Simulation summary

crystal	symmetry	case	theory	remark	result	measured
MgO₃Zn₂	No. 9	-1.5% uniaxial strain parallel to [001]	PBEsol	-	cell parameter a 9.732 Å; unit-cell parameter b 5.653 Å; unit cell dimension c 6.049 Å; calculated density 4.762 g/cm^3; mean nearest-neighbour (NN) spacing 1.966 Å; shortest Zn–X distance (X in the first shell) 1.969 Å	-
Ge₇Pb	No. 156	-	PET-OMAD-S (machine-learned potential)	-	min. optical phonon freq. at Γ (imag. as negative) 28.68 cm-1	-
BN₂Sc	No. 38	-	r2SCAN	-	N(E) within ~0.4 eV of E_F 0.031 states/eV per atom	-
CdO₂Pb	No. 11	-	PBEsol	-	computed lowest direct band-gap energy E_dir 0.924 eV	-
Pb2Si3C3Sn2	R3m	-	LDA	-	formation energy per atom 0.35 eV/atom	-
Re2Se3Te	Pmn21	-	LDA	-	N(E) within ~0.4 eV of E_F 0.754 states/eV per atom	-
alpha-Hg₂MoO₄	-	+1.6% uniaxial strain parallel to [001]	HSE06@PBE	doubtful: the k-points may have missed a band edge, or a crossing of bands	computed band gap E_g 2.60 eV	-
BrCsGeI₂	No. 47	-	PET-OMAD-S (machine-learned potential)	-	volume 37.3 Å3/atom	-
Se	No. 152	under biaxial strain of -1.5% in the (0001) plane	HSE06	-	computed band gap E_g 0.98 eV	unstrained Se (grey (trigonal), P3121): band gap = 1.8 eV
As4Se3S3	-	sheet	PBE0@PBE	doubtful	ionization potential 6.18 eV	-
In2GaAl2N5	R3m	-1.2% biaxial strain in the (0001) plane	PBEsol	-	(0001) out-of-plane strain 0.600 %	-
ordered LiCl₀.₇₅Br₀.₂₅	No. 65	-	vdW-DF2	-	volume 18.9 Å3/atom	-
Ni₅Ti	No. 216	-	r2SCAN+rVV10	-	computed band gap E_g 0.00 eV	-
MnRbSb	No. 129	under biaxial strain of -1.5% in the (001) plane	SevenNet-0 (machine-learned potential)	-	strain energy 1.498 meV/atom; avg. in-plane stress (+ = tension) -0.478 GPa	-
MoS₃SeW	-	nanosheet, uniaxial strain ε_yy = -1.6%, y in-plane and ⊥ shortest lattice vector	LDA	-	harmonic average of the effective mass of holes over crystal directions 0.512 m_0	-
MgSeO4	Cmcm	-	HSE06	-	computed lowest direct band-gap energy E_dir 5.058 eV	-
CCdSc₃	No. 221	-	SCAN	-	N(E) within ~0.2 eV of E_F 1.110 states/eV per atom	-
Cs₂F₉KMn₂	No. 194	-	r2SCAN	-	computed E_g sampled on the k-grid (possibly larger than the full-zone gap, set to 0 when less than 0.1 eV) 0.16 eV	-
F₂LuSe₂Y	No. 166	under biaxial strain of +0.8% in the (0001) plane	PBE	without LO-TO splitting	highest Γ-point phonon frequency 409 cm-1	-
CoCu₂Ni	No. 65	-	PBE	-	volume 11.4 Å3/atom	-
Al₂CCo₆	No. 123	-	PBE	-	formation energy per atom -0.23 eV/atom	-
CdHgSTe	No. 156	under biaxial strain of -1.5% in the (0001) plane	PBE	-	volume 31.0 Å3/atom	-
BCCo	No. 187	P = 6 GPa	PBE	-	computed band gap E_g 0.00 eV	-
MgCd2SeTe2	P3m1	-	PBE	-	min. optical phonon freq. at Γ (imag. as negative) 26.77 cm-1	-